Calculated properties

compound & symmetry & method & volumetric mass density [g/cm3] & atomization energy per atom [eV per atom] & D(E$_{F}$) [per eV per atom] \\
\hline
La2NiIr & Fm-3m & r²SCAN & 9.72 & 5.36 & 0.55 \\